Crystal & Symmetry & Method & Result & measured \\
\hline
Hg(BF4)F & C2/c & r2SCAN & atomic volume 14.9 Å3/atom & - \\
ZnF2 & P-3m1 & r2SCAN+rVV10 & formation energy -2.52 eV per atom & ZnF2 (P42/mnm): formation enthalpy = -764.4 kJ/mol (298 K, fluorine bomb calorimetry) \\
Ti2WAl2C4 & P63/mmc & r2SCAN & atomic volume 10.8 Å3/atom & - \\
SiC: 4H-SiC with 1 Al and 2 C added, and 2 Si removed, in charge state −1, structure f876f6 & - & PBEsol & E_rel (start = 0) 0.70 eV & - \\